Q: What does PBEsol give for the dilute limit of V doping in C49 TiSi₂?
A: The ΔH_sol(V on Ti site) is -1.10 eV, the ΔH_sol(V on Ti site) at saturation is 0.68 eV and the change in supercell volume on replacing one titanium atom with vanadium is -3.3 Å^3.